1. tetragonal TiCs2I5Br in I4mm: hybrid DFT (HSE06) calculated min. direct gap 1.79 eV, calculated band gap including spin-orbit coupling 1.50 eV, calculated minimum direct band gap with spin-orbit coupling 1.55 eV